Computed values

When orthorhombic O13Pb4Sb2Zr2 [Imm2] (-2.4% strain applied along the [100] axis) is calculated with rSCAN, the effective mass of electrons is 0.36 m_0.